DFT results

reduced-density amorphous InGaZnO4 (ρ = 5.53 g cm⁻³), O atom (bonded to 1 Ga and 3 Zn; 3.91 Å from the defect) at an O vacancy (charge +2; the missing O was bonded to 1 In, 1 Ga and 1 Zn; nearest metals Ga at 2.0 Å, Zn at 2.1 Å, In at 2.3 Å, Ga at 2.6 Å and Ga at 3.3 Å) by HSE06 on r2SCAN geometries (remark: such values missed their lab check; a learned potential made the glass; includes a lasting rearrangement of the glass) => ¹⁷O quadrupolar coupling constant C_Q -3.98 MHz
low quartz (SiO2), B in an interstitial position, lowest-energy configuration for each charge state by HSE06 hybrid DFT (remark: a doubtful state; not checked against measurements) => (+3/+1) charge transition level above the VBM at -1.5% hydrostatic volume change 2.599 eV, (+3/+1) charge transition level above the VBM at +1.5% hydrostatic volume change 2.493 eV, (+3/+1) charge transition level above the VBM at -2% biaxial strain in the (001) plane 2.648 eV, (+3/+1) charge transition level above the VBM at -1% strain under uniaxial stress along [100], most favorable defect orientation 2.551 eV, (+3/+1) charge transition level above the VBM at +1% strain under uniaxial stress along [100], most favorable defect orientation 2.452 eV